Simulation summary

In4AsP3 [P-43m, no. 215] was studied in revTPSS (remark: doubtful: it includes the strain energy of another functional's geometry), where its formation energy referenced to the F-43m phases of InP and InAs equals 4.045 meV per atom.